- low-density a-InGaZnO4 model with ρ = 5.53 g·cm⁻³, O atom (bonded to 3 In; 2.89 Å from the defect) at an O vacancy (charge +2; the missing O was bonded to 3 In and 1 Ga; nearest metals Ga at 2.1 Å, In at 2.3 Å, In at 2.6 Å, In at 2.6 Å and Ga at 3.3 Å): r2SCAN meta-GGA (remark: such values missed their lab check; a learned potential made the glass; includes a lasting rearrangement of the glass) ¹⁷O quadrupole coupling constant (C_Q) 2.73 MHz, electric-field-gradient (EFG) asymmetry η 0.14
- amorphous In-Ga-Zn oxide (In:Ga:Zn = 2:1:1), O atom (bonded to 3 In and 1 Zn; 3.15 Å from the defect) at an O vacancy holding one H (charge -1; as H on metal; the missing O was bonded to 3 In and 1 Zn; nearest metals In at 2.0 Å, In at 2.1 Å, Zn at 2.3 Å, In at 2.5 Å and Zn at 3.3 Å): LAK on r²SCAN geometries (remark: such values missed their lab check; a learned potential made the glass; it may ionize in a larger cell; metals trap two of the electrons, and in HSE06 such forms are almost never as stable as charge +1; includes a lasting rearrangement of the glass) ¹⁷O quadrupole coupling constant (C_Q) 2.33 MHz